Computed values

AlN, aluminum antisite on the nitrogen site, net spin moment: 0 μB for charge +4, 1 μB for charge +3 by HISS (remark: the same atoms are lower as another defect; one charge is never the lowest (negative U); an unsure charge correction; such values missed their lab check) -> relaxation energy (charge +4, from the geometry of charge +3) 1.59 eV, relaxation energy (charge +3, from the geometry of charge +4) 1.26 eV
α-Al2O3 (R-3c, #167), silicon–hydrogen defect pair (Si_Al–H_i), net spin moment: 0 μB for charge 0, 1 μB for charge -1 by HISS (remark: such values missed their lab check) -> relaxation energy (charge 0, from the geometry of charge -1) 1.91 eV, Huang Rhys factor (charge 0, from the geometry of charge -1) 24, effective phonon energy (charge 0, along the 0/-1 configuration coordinate) 74 meV, relaxation energy (charge -1, from the geometry of charge 0) 1.99 eV, Huang Rhys factor (charge -1, from the geometry of charge 0) 26, effective phonon energy (charge -1, along the 0/-1 configuration coordinate) 73 meV
beta-Si3N4 (P63/m), Si on N's site next to interstitial H, on the N site with 3 Si neighbours at a mean 1.73 Å, net spin 0 μB at charge +2 and 1 μB at charge +1, in a metastable form at charge +1 by DD-r²SCAN (remark: one charge is never the lowest (negative U); the pair isn't bound at some charges; such values missed their lab check) -> relaxation energy (charge +2, from the geometry of charge +1) 1.57 eV, Huang Rhys factor (charge +2, from the geometry of charge +1) 22, effective phonon energy (charge +2, along the +2/+1 configuration coordinate) 67 meV, relaxation energy (charge +1, from the geometry of charge +2) 1.13 eV, Huang Rhys factor (charge +1, from the geometry of charge +2) 25, effective phonon energy (charge +1, along the +2/+1 configuration coordinate) 39 meV
zincblende Si0.5Ge0.5, vacancy–hydrogen defect pair (V_Si–H_i), ordered alloy, total magnetic moment 2 μB for q = -1 and 1 μB for q = -2 by DD-r²SCAN (remark: the spin is unsure; such values missed their lab check) -> relaxation energy (charge -1, from the geometry of charge -2) 0.16 eV, Huang Rhys factor (charge -1, from the geometry of charge -2) 11, effective phonon energy (charge -1, along the -1/-2 configuration coordinate) 14 meV, relaxation energy (charge -2, from the geometry of charge -1) 0.15 eV, Huang Rhys factor (charge -2, from the geometry of charge -1) 10, effective phonon energy (charge -2, along the -1/-2 configuration coordinate) 14 meV
alpha-quartz SiO2 (P3221), C on O's site next to interstitial Cu, net spin 1 μB at charge -2 and 0 μB at charge -3, in a metastable form at charge -3 by HSE (remark: one charge is never the lowest (negative U); an unsure charge correction; such values missed their lab check) -> relaxation energy (charge -2, from the geometry of charge -3) 1.56 eV, Huang Rhys factor (charge -2, from the geometry of charge -3) 70, effective phonon energy (charge -2, along the -2/-3 configuration coordinate) 18 meV, relaxation energy (charge -3, from the geometry of charge -2) 1.83 eV, Huang Rhys factor (charge -3, from the geometry of charge -2) 66, effective phonon energy (charge -3, along the -2/-3 configuration coordinate) 24 meV
anatase O2Ti, substitutional zinc impurity at the titanium site, net spin moment: 1 μB for charge -1, 0 μB for charge -2 by r²SCAN (remark: one charge is never the lowest (negative U); from an extrapolated curve; such values missed their lab check) -> relaxation energy (charge -1, from the geometry of charge -2) 0.90 eV, Huang Rhys factor (charge -1, from the geometry of charge -2) 21
beta-Ga2O3, substitutional rhodium impurity at the gallium site, Ga site type: 6 × O at mean 2.00 Å, spin polarization 1 μB at q = +1 and 0 μB at q = 0 by HISS (remark: such values missed their lab check) -> relaxation energy (charge +1, from the geometry of charge 0) 0.82 eV, Huang Rhys factor (charge +1, from the geometry of charge 0) 13, effective phonon energy (charge +1, along the +1/0 configuration coordinate) 55 meV, relaxation energy (charge 0, from the geometry of charge +1) 0.84 eV, Huang Rhys factor (charge 0, from the geometry of charge +1) 14, effective phonon energy (charge 0, along the +1/0 configuration coordinate) 55 meV
4H-CSi, carbon–oxygen defect pair (C_i–O_i), net magnetization 0 μB (q = 0), 1 μB (q = -1), metastable geometry for q = 0 by HISS (remark: such values missed their lab check) -> relaxation energy (charge 0, from the geometry of charge -1) 0.54 eV, Huang Rhys factor (charge 0, from the geometry of charge -1) 6.7, effective phonon energy (charge 0, along the 0/-1 configuration coordinate) 75 meV, relaxation energy (charge -1, from the geometry of charge 0) 0.56 eV, Huang Rhys factor (charge -1, from the geometry of charge 0) 6.7, effective phonon energy (charge -1, along the 0/-1 configuration coordinate) 80 meV
m-HfO2, calcium–vacancy defect pair (Ca_Hf–V_O), 3-coordinate O site, mean O–Hf bond length 2.08 Å, spin-only moments 0 μB (charge 0) and 1 μB (charge -1), charge -1 in a higher-lying local minimum by HSE (remark: such values missed their lab check) -> relaxation energy (charge 0, from the geometry of charge -1) 1.34 eV, Huang Rhys factor (charge 0, from the geometry of charge -1) 43, effective phonon energy (charge 0, along the 0/-1 configuration coordinate) 27 meV, relaxation energy (charge -1, from the geometry of charge 0) 1.34 eV, Huang Rhys factor (charge -1, from the geometry of charge 0) 40, effective phonon energy (charge -1, along the 0/-1 configuration coordinate) 28 meV
GaN, zinc–vacancy defect pair (Zn_Ga–V_N), net spin moment: 0 μB for charge +2, 1 μB for charge +1 by HISS (remark: one charge is never the lowest (negative U); such values missed their lab check) -> relaxation energy (charge +2, from the geometry of charge +1) 0.97 eV, Huang Rhys factor (charge +2, from the geometry of charge +1) 41, effective phonon energy (charge +2, along the +2/+1 configuration coordinate) 21 meV, relaxation energy (charge +1, from the geometry of charge +2) 1.02 eV, Huang Rhys factor (charge +1, from the geometry of charge +2) 40, effective phonon energy (charge +1, along the +2/+1 configuration coordinate) 23 meV
GaInO4Zn (P2/m, #10), tin–tungsten defect pair (Sn_In–W_In), cation-ordered, two In sites, one 6-fold O-coordinated at a mean 2.19 Å, the other 6-fold O-coordinated at a mean 2.19 Å, total moment 1 μB (charge +3) and 2 μB (charge +2), metastable at charge +3 by HSE (remark: the pair isn't bound at some charges; such values missed their lab check) -> relaxation energy (charge +3, from the geometry of charge +2) 0.98 eV, Huang Rhys factor (charge +3, from the geometry of charge +2) 24, effective phonon energy (charge +3, along the +3/+2 configuration coordinate) 36 meV, relaxation energy (charge +2, from the geometry of charge +3) 0.96 eV, Huang Rhys factor (charge +2, from the geometry of charge +3) 24, effective phonon energy (charge +2, along the +3/+2 configuration coordinate) 35 meV
wurtzite ZnO (P63mc), Os on Zn's site, net spin 2 μB at charge +2 and 3 μB at charge +1, in a metastable form at charge +2 by HISS (remark: a lower electronic state was found; the spin is unsure; from an extrapolated curve; such values missed their lab check) -> relaxation energy (charge +1, from the geometry of charge +2) 1.40 eV, Huang Rhys factor (charge +1, from the geometry of charge +2) 52
ordered Hf0.5Zr0.5O2 (Pc, #7), aluminum–hydrogen defect pair (Al_Zr–H_i), net spin moment: 1 μB for charge +1, 0 μB for charge 0 by HISS (remark: the same atoms are lower as another defect; from an extrapolated curve; such values missed their lab check) -> relaxation energy (charge +1, from the geometry of charge 0) 1.49 eV, Huang Rhys factor (charge +1, from the geometry of charge 0) 41
zinc-blende ZnS (F-43m), Au on Zn's site, net spin 2 μB at charge +1 and 1 μB at charge 0 by r²SCAN (remark: from an extrapolated curve; such values missed their lab check) -> relaxation energy (charge +1, from the geometry of charge 0) 0.15 eV, Huang Rhys factor (charge +1, from the geometry of charge 0) 10
monoclinic O2Zr, substitutional chlorine impurity at the oxygen site, O site type: 3 × Zr at mean 2.09 Å, spin polarization 0 μB at q = +1 and 1 μB at q = 0 by DD-r²SCAN (remark: such values missed their lab check) -> relaxation energy (charge +1, from the geometry of charge 0) 0.95 eV, Huang Rhys factor (charge +1, from the geometry of charge 0) 19, effective phonon energy (charge +1, along the +1/0 configuration coordinate) 42 meV, effective phonon energy (charge 0, along the +1/0 configuration coordinate) 38 meV
rutile GeO2 (P42/mnm, #136), substitutional rhodium impurity at the germanium site, net spin moment: 2 μB for charge +1, 1 μB for charge 0 by HSE (remark: such values missed their lab check) -> relaxation energy (charge +1, from the geometry of charge 0) 0.68 eV, Huang Rhys factor (charge +1, from the geometry of charge 0) 9.2, effective phonon energy (charge +1, along the +1/0 configuration coordinate) 63 meV, relaxation energy (charge 0, from the geometry of charge +1) 0.70 eV, Huang Rhys factor (charge 0, from the geometry of charge +1) 9.3, effective phonon energy (charge 0, along the +1/0 configuration coordinate) 65 meV
rutile SnO2 (P42/mnm), C on O's site, net spin 0 μB at charge +4 and 1 μB at charge +3, in a metastable form at charge +4 and +3 by DD-r²SCAN (remark: it has rearranged away from the named sites; one charge is never the lowest (negative U); the same atoms are lower as another defect; an unsure charge correction; from an extrapolated curve; such values missed their lab check) -> relaxation energy (charge +3, from the geometry of charge +4) 1.37 eV, Huang Rhys factor (charge +3, from the geometry of charge +4) 37
Si, germanium–tellurium defect pair (Ge_Si–Te_Si), net spin moment: 1 μB for charge +1, 0 μB for charge 0 by r²SCAN (remark: depends on the cell's size; such values missed their lab check) -> relaxation energy (charge +1, from the geometry of charge 0) 0.01 eV, Huang Rhys factor (charge +1, from the geometry of charge 0) 0.43, effective phonon energy (charge +1, along the +1/0 configuration coordinate) 28 meV, relaxation energy (charge 0, from the geometry of charge +1) 0.01 eV, Huang Rhys factor (charge 0, from the geometry of charge +1) 0.41, effective phonon energy (charge 0, along the +1/0 configuration coordinate) 27 meV
InP, substitutional chromium impurity at the indium site by r²SCAN+rVV10 with HSE06 band edges (remark: unreliable, as a larger cell changes the relaxation energy greatly; this method missed its lab check on levels) -> relaxation energy (electron capture at charge +1) 0.25 eV
AsGa, interstitial nitrogen atom, net magnetization 0 μB (q = +1), 1 μB (q = 0), metastable geometry for q = +1 by r²SCAN (remark: one charge would lose its carrier to a band; such values missed their lab check) -> relaxation energy (charge +1, from the geometry of charge 0) 0.05 eV, Huang Rhys factor (charge +1, from the geometry of charge 0) 2.6, effective phonon energy (charge +1, along the +1/0 configuration coordinate) 18 meV, relaxation energy (charge 0, from the geometry of charge +1) 0.06 eV, Huang Rhys factor (charge 0, from the geometry of charge +1) 2.8, effective phonon energy (charge 0, along the +1/0 configuration coordinate) 20 meV
A-type La2O3, substitutional iron impurity at the lanthanum site, net spin moment: 4 μB for charge -1, 3 μB for charge -2 by HSE (remark: it has rearranged away from the named sites; such values missed their lab check) -> relaxation energy (charge -1, from the geometry of charge -2) 1.69 eV
hafnon (HfO4Si), substitutional fluorine impurity at the oxygen site, net spin moment: 0 μB for charge +1, 1 μB for charge 0 by HSE (remark: one charge is never the lowest (negative U); such values missed their lab check) -> relaxation energy (charge +1, from the geometry of charge 0) 3.28 eV